Ni2Al3 [P-3m1], (11-21) face, outer planes as cut: Ni/Al/Al/Ni at depths of 0.0/0.4/0.9/1.3 Å, axes: 4.0 × 4.0 × 4.9 Å; RPBE//rev-vdW-DF2 (remark: not checked against measurements); electron work function: 4.07 eV
RhSi [Pnma], (201) surface, outer planes as cut: Si/Rh/RhSi/RhSi at depths of 0.0/0.3/0.6/1.6 Å, axes: 5.6 × 3.1 × 6.4 Å; r2SCAN+rVV10//rev-vdW-DF2 (remark: not checked against measurements); electron work function: 4.75 eV
Ni2Si [Pnma], (1 1 0) face, outer planes as cut: Ni/Ni/Ni/Ni at depths of 0.0/0.4/0.6/1.0 Å, axes: 5.0 × 3.7 × 7.0 Å; r2SCAN+rVV10//rev-vdW-DF2 (remark: not checked against measurements); electron work function: 4.64 eV; vs observed: Ni2Si (Pnma): work function = 4.94 eV
Rh2Si [Pnma], (1 0 2) face, outer planes as cut: Rh/Rh/Si/Si at depths of 0.0/0.5/0.7/0.9 Å, axes: 5.5 × 3.9 × 7.4 Å; optB88-vdW//rev-vdW-DF2 (remark: not checked against measurements); electron work function: 4.97 eV
NiSi2, (112) surface, fluorite structure, unreconstructed, terrace ending in a whole Si-Ni-Si layer, vicinal to (111), third lowest-energy edge termination in PBEsol at midway chemical potentials, whose least coordinated atom is Ni with 4 neighbours, with 1 fewer Si atom per period than the crystal and its terraces would have; r2SCAN+rVV10 on rescaled PBEsol geometries (remark: not checked against measurements); electron work function: 4.59 eV
RuAl [Pm-3m], (6 -1 1) face, unreconstructed, vicinal to Al-ended (100), lowest-energy edge termination in PBEsol at midway chemical potentials, whose least coordinated atom is Al with 6 neighbours, stoichiometric; LDA on rescaled PBEsol geometries (remark: not checked against measurements); electron work function: 3.84 eV
Pd2Si [P-62m], (10-10) surface, outer planes as cut: Pd/Si/Pd/Pd2Si at depths of 0.0/0.3/0.7/2.2 Å; RPBE//rev-vdW-DF2 (remark: not checked against measurements); electron work function: 4.53 eV; vs observed: Pd2Si (P-62m): work function = 5.1 eV (approximate mid-value of reported values)
bare RuO2(110); r2SCAN+rVV10 (remark: the slab's magnetism may be an artefact); electron work function: 5.67 eV
pseudomorphic monolayer of Cu on Co(0001); RPBE (remark: the added element's arrangement is assumed); electron work function: 4.74 eV
ScSi [Cmcm], (0 1 0) face, outer planes as cut: Sc/Si/Si/Sc at depths of 0.0/0.6/2.2/2.7 Å, axes: 4.0 × 9.9 × 3.7 Å; r2SCAN+rVV10//rev-vdW-DF2 (remark: not checked against measurements); electron work function: 2.68 eV
Mo5Si3 [I4/mcm], (1 1 0) face, outer planes as cut: Mo2/Si/Mo2/Si2 at depths of 0.0/0.9/1.0/2.1 Å, axes: 9.7 × 9.7 × 4.9 Å; rev-vdW-DF2 (remark: not checked against measurements); electron work function: 4.62 eV
Cu(100), with half a layer of Cl in fourfold hollows (c(2×2)); r2SCAN+rVV10; electron work function: 5.36 eV